Computed values

Crystal; System; Functional; Remark; Result
beta-gallium oxide; iron-hydrogen pair (Fe_Ga–H_i), charge +1, spin 5/2, on the Ga site with 6 O at a mean 2.00 Å, about Cs symmetry, nucleus: O with 3 Ga at 1.87 to 2.10 Å and 1 Fe at 1.97 Å, 1.97 Å from the atom with the most spin; DFT-HSE06; -; "a_iso(¹⁷O) -11.6 MHz; ¹⁷O anisotropic HFCC A_aniso (A∥ = A_iso + 2A_aniso) -3.51 MHz; oxygen-17 quadrupole coupling constant (QCC) -2.46 MHz; nuclear quadrupole coupling asymmetry η 0.05; Voronoi atomic spin population ρ 0.124 electrons; s contribution to the site's PAW-sphere spin magnetisation 0.007 electrons"
Nb(110) with 7.3 F per nm² on its terrace; etch step *NbF2 + *F → NbF3(g) (the Nb is an adatom, and takes F from the terrace), 1.23 nm² cell; r²SCAN+rVV10; not checked against measurements; "ΔE‡ 0.76 eV; reverse barrier from the adsorbed products 0.04 eV"